Simulation summary

(11-20) hexagonal zirconium(II) oxide surface [P-62m, hexagonal]; r2SCAN meta-GGA (remark: on the Zr side of (11−20), next to Zr); ΔE‡_diss(NH3*, r²SCAN) 0.46 eV; energy of the NH3 dissociation transition state with the r2SCAN functional -0.718 eV; r2SCAN dissociative adsorption energy of NH3 (adjacent fragments) -3.10 eV